First-principles data

We ran r²SCAN on orthorhombic InAlSbAs (space group Pmm2) and found that its lowest q = 0 optical phonon frequency ν$_{opt}$ (minus sign if imaginary) is 63.18 cm-1.
When MgTi3Ru4 (space group R-3m) is calculated with PBEsol, the lowest q = 0 optical phonon frequency ν$_{opt}$ (minus sign if imaginary) is 144.9 cm-1.
We ran rVV10 on C10H8ClNO2S (space group P-1) and found that its lowest q = 0 optical phonon frequency ν$_{opt}$ (minus sign if imaginary) is 30.84 cm-1.
We ran EAM (force field) on Ta2PdNi3Al2 (space group P3m1) and found that its lowest q = 0 optical phonon frequency ν$_{opt}$ (minus sign if imaginary) is 66.64 cm-1.
When tetragonal Sc$_3$Ag$_2$ (space group I4/mmm) is calculated with PBEsol, the lowest q = 0 optical phonon frequency ν$_{opt}$ (minus sign if imaginary) is 102.3 cm-1.
When Ti2GaC (space group R3m) is calculated with PET-OMAD-S (machine-learned potential), the lowest q = 0 optical phonon frequency ν$_{opt}$ (minus sign if imaginary) is 110.6 cm-1.
When tetragonal Na$_2$Li$_2$SeTe (space group P4mm) is calculated with SevenNet-0 (machine-learned potential), the lowest q = 0 optical phonon frequency ν$_{opt}$ (minus sign if imaginary) is 72.76 cm-1.
When monoclinic C$_{10}$H$_{10}$Cl$_4$N$_2$Pt (space group C2/m) (P = 6 GPa) is calculated with rVV10, the lowest q = 0 optical phonon frequency ν$_{opt}$ (minus sign if imaginary) is 72.38 cm-1.
When Mo3Fe (space group Pm-3n) is calculated with PBEsol, the lowest q = 0 optical phonon frequency ν$_{opt}$ (minus sign if imaginary) is 140.7 cm-1.
When orthorhombic Pd$_5$Li (space group Cmmm) is calculated with PET-OMat-S (machine-learned potential), the lowest q = 0 optical phonon frequency ν$_{opt}$ (minus sign if imaginary) is 110.0 cm-1.
We ran MACE-MPA-0 (machine-learned potential) on rhombohedral HgGa$_4$P$_4$Te (space group R3m) and found that its lowest q = 0 optical phonon frequency ν$_{opt}$ (minus sign if imaginary) is 25.50 cm-1.
When hexagonal MoP (molybdenum phosphide) (space group P6$_3$/mmc) is calculated with PBEsol, the lowest q = 0 optical phonon frequency ν$_{opt}$ (minus sign if imaginary) is 176.3 cm-1.
When monoclinic C$_{16}$H$_6$S$_6$ (space group C2/c) is calculated with rVV10, the lowest q = 0 optical phonon frequency ν$_{opt}$ (minus sign if imaginary) is 35.68 cm-1.
When HgZn2Te3 (space group Imm2) is calculated with PET-OMAD-S (machine-learned potential), the lowest q = 0 optical phonon frequency ν$_{opt}$ (minus sign if imaginary) is 29.23 cm-1.
When rhombohedral Sc$_3$Ag$_3$VTe$_8$ (space group R$\bar{3}$m) is calculated with PBEsol, the lowest q = 0 optical phonon frequency ν$_{opt}$ (minus sign if imaginary) is -26.71 cm-1.
When Zr3Ir2Cu (space group Cmmm) is calculated with SevenNet-l3i5 (machine-learned potential) (remark: doubtful: it relaxed to a cell whose proportions differ from the given one's by over 8%), the lowest q = 0 optical phonon frequency ν$_{opt}$ (minus sign if imaginary) is -53.96 cm-1.